Formula  System  Theory  Remark  In 3d BE shift vs. mean In BE of the defect-free film [eV]
amorphous In-Ga-Zn oxide (In:Ga:Zn = 3:1:1)  In atom (neighbours O at 2.12, 2.14, 2.18, 2.20, 2.28 and 2.32 Å; nearest metal Zn at 3.31 Å), defect-free, quenched sample 5  r2SCAN ΔSCF  not checked against measurements; a learned potential made the glass  -0.18
amorphous InZnO_x (In/Zn = 5/1)  In atom (neighbours O at 1.99, 2.02, 2.07 and 2.08 Å; nearest metal In at 3.25 Å; 2.17 Å from the defect) at an O vacancy (charge +2; the missing O was bonded to 3 In; nearest metals In at 1.9 Å, In at 2.0 Å, In at 2.2 Å, In at 3.7 Å and In at 3.9 Å)  LAK ΔSCF on r2SCAN geometries  not checked against measurements; a learned potential made the glass; without the cell's charged background, about 0.2 eV higher per unit of positive charge  0.41